First-principles data

Al8 Ir1 Ni2 Rh4 Ru1 in Imm2; vdW-DF-cx (remark: doubtful: it includes the strain energy of another functional's geometry); formation energy -0.9 eV/atom